Computed values

Calculations on Ge on Y's site next to interstitial H in cubic Y2O3 [Ia-3] (charge +2, on the Y site with 6 O at 2.25 to 2.33 Å) with r²SCAN (remark: such values missed their lab check, which had only other elements) yield an initial-state Y 3d binding-energy shift from the perfect crystal (one atom 2.4 Å from the defect's centre) of 0.72 eV, an initial-state Y 3d binding-energy shift from the perfect crystal (one atom 2.5 Å from the defect's centre) of 0.66 eV, an initial-state Y 3d binding-energy shift from the perfect crystal (one atom 2.6 Å from the defect's centre) of 0.84 eV, an initial-state Y 3d binding-energy shift from the perfect crystal (one atom 4.2 Å from the defect's centre) of 0.77 eV, an initial-state Y 3d binding-energy shift from the perfect crystal (one atom 4.6 Å from the defect's centre) of 0.44 eV and an initial-state Y 3d binding-energy shift from the perfect crystal (one atom 4.7 Å from the defect's centre) of 0.44 eV.